First-principles data

rhombohedral ordered InP0.25Sb0.75 (space group No. 160) / HSE / density of states within about 0.4 eV of the Fermi energy: 0.044 states/eV per atom
trigonal Cs2NaMnH6 (space group No. 164), (11-20) surface plane, 12.4 Å thick / HSE / specific surface energy: 0.22 J m⁻²
rhombohedral Sc4PdNi3 (space group No. 166), (10-10) surface plane, 3.9 Å thick / DFT-LDA / WF: 2.50 eV
Cd4SeTeS2 (space group Amm2) / Stillinger-Weber (force field) / shear modulus (VRH average): 31.13 GPa / Hill-averaged Young's modulus: 78.27 GPa / highest zone-center phonon frequency of the computed cell: 364.4 cm^-1 / mixing energy relative to Cd4SeTe3 and Cd4SeS3 in the Amm2 structure: 22.27 meV/atom / νH: 0.257 / speed of sound (longitudinal, polycrystalline): 4.197 km/s
Ag10In3SnSb2 (space group Pm), neutral In vacancy (next to 10 Ag and 2 Sb), 32-atom cell / r²SCAN / density of states within about 0.4 eV of the Fermi energy: 0.311 states/eV per atom
monoclinic Hg4TeSO8 (space group No. 3), ultrathin sheet, 2-layer-thick film / HSE06@PBE / calculated direct gap Eg,dir: 3.072 eV
Ti3MoC4 (space group C2/m), (010) surface, 7.6 Å film / r²SCAN / specific surface energy: 3.45 J m⁻²
trigonal Sr6RhGa2 (space group No. 157), Pb substituting for Ga (Pb_{Ga}), 1 of 6 replaced / GGA-PBEsol / ΔE_sub: -0.73 eV
triclinic CuGaCl2I2 (space group No. 1), Se substituting for Cl (Se_{Cl}) (site 1 of 2), 1 of 12 replaced / PET-OMat-S (machine-learned potential) / ΔE_sub: 1.81 eV
tetragonal U2Ni2Sn (space group No. 127), (100) surface plane, 13.3 Å thick / PET-OMat-S (machine-learned potential) / specific surface energy: 1.51 J m⁻²
B2 GdAl (space group Pm-3m), (110) surface, 7.6 Å film / HSE / WF: 3.55 eV
tetragonal CrFePt6 (space group No. 123) / r²SCAN / heat of formation: -0.31 eV/atom
chi-WCo3 / GGA-PBEsol / density of states within about 0.4 eV of the Fermi energy: 0.830 states/eV per atom / spin polarisation of the electronic states near the Fermi level: -5.08 % / maximum site-projected spin moment: 0.308 μ_B
trigonal GaAl3N3As (space group No. 156) / PET-OMAD-S (machine-learned potential) / heat of formation: -0.75 eV/atom
Sc2InSe (space group P63/mmc), Fe substituting for In, 1 in 8 / HSE / density of states within about 0.4 eV of the Fermi energy: 0.433 states/eV per atom / spin polarisation of the electronic states near the Fermi level: 3.87 % / net spin magnetization integrated over the cell: 0.365 μ_B / maximum site-projected spin moment: 3.042 μ_B
monoclinic PdTeSe (space group No. 11), (010) surface plane, 7.8 Å thick / HSE12s / calculated bandgap energy: 0.00 eV
rhombohedral ZnInAsTe (space group No. 160), (11-20) surface plane, 8.6 Å thick / DFT-LDA (remark: doubtful: it includes the strain energy of another functional's geometry) / specific surface energy: 0.57 J m⁻²
Sr2Pt4NiGa3 (space group P-4m2), neutral Ni interstitial, 30-atom cell, from the pure elements / N12 (remark: doubtful: it includes the strain energy of another functional's geometry) / defect formation energy: 1.12 eV
cubic Rb3RhH6 (space group No. 225), Ba substituting for Rb (Ba_{Rb}) (6-fold site), 1 of 12 replaced / r²SCAN (remark: doubtful) / net spin magnetization integrated over the cell: 1 μ_B
orthorhombic La5NiTe2 (space group No. 55), (010) surface plane, 12.5 Å thick / r²SCAN / mean nearest-neighbour (NN) spacing: 2.962 Å / slab thickness d between the centres of the outermost atoms: 11.15 Å / min. internuclear distance: 2.577 Å
Sr3AuIn3Ge2 (space group P-62m), (10-10) surface, 19.6 Å film / vdW-DF3-opt2 / density of states within about 0.2 eV of the Fermi energy: 0.370 states/eV per atom
hexagonal MoPt3Pd3 (space group No. 176), (0001) surface plane, 11.2 Å thick / r²SCAN / WF: 5.16 eV
TaRu5Si4 (space group P4/mmm), (101) surface, 11.4 Å film / MACE-MPA-0 (machine-learned potential) / specific surface energy: 2.54 J m⁻²
theta-alumina, Cd substituting for Al (Cd_{Al}) (4-fold site), 1 of 16 replaced / HSE (remark: doubtful: the cell isn't fully relaxed) / calculated largest energy gap near the Fermi level: 4.594 eV / calculated E_LUMO − E_HOMO: 1.201 eV / net spin magnetization integrated over the cell: 1 μ_B / maximum site-projected spin moment: 0.684 μ_B [experimental value: undoped Al2O3 (θ, C2/m): band gap = 7.4 eV]